First-principles data

crystal	space group	method	n-type doping limit below the conduction-band bottom [eV]	p-type doping limit above the valence-band top [eV]
wurtsalt ZnZrN2	No. 156	the study of doping limits (r2SCAN, against HSE06's band edges)	1.01	1.18